Computed values

- monoclinic HfTi₃Si₄ in Pm, #6, biaxial ε_∥ = -1%, (001) plane: PBEsol longest Ti bond length in the first coordination shell 2.821 Å, strain perpendicular to the (001) plane 0.896 %
- monoclinic TiW₂NbO₈ in P2/m, #10, biaxial ε_∥ = +3%, (010) plane: PBEsol longest Ti bond length in the first coordination shell 2.078 Å, strain perpendicular to the (010) plane -2.188 %
- orthorhombic Ti₂VC₃ in Immm, #71, biaxial ε_∥ = -0.5%, (100) plane: PBEsol longest Ti bond length in the first coordination shell 2.134 Å, strain perpendicular to the (100) plane 0.272 %
- monoclinic Ti₂SiO₆ in C2, #5, under uniaxial strain of -3% in the [001] direction: PBEsol longest Ti bond length in the first coordination shell 1.820 Å